| crystal | space group | case | functional | result |
|---|---|---|---|---|
| tetragonal Ti₂Ta₂AgCu₅ | P4mm, No. 99 | - | r²SCAN+rVV10 | density of states within about 0.2 eV of the Fermi level 0.591 states/eV per atom; spin polarisation near the Fermi level 5.44 %; largest spin moment on one atom 0.350 μB |
| rhombohedral Co₅In₂Ni | R3m, No. 160 | -2% equibiaxial strain in (101̄0) | PET-OMat-S (machine-learned potential) | volume 13.6 Å³/atom |
| Co6SiSb | P4/mmm | -0.75% uniaxial strain along [001] | GGA-PBEsol | volume 11.1 Å³/atom |
| trigonal Se | - | [112̄0], [0001] shear strain component = +3% | HSE06+D3 | mean electron effective mass 0.35 m_e |